Simulation summary

[r²SCAN+rVV10] Ag1 Cl8 Mn3(001) [C2/m]: surface energy = 0.11 J/m²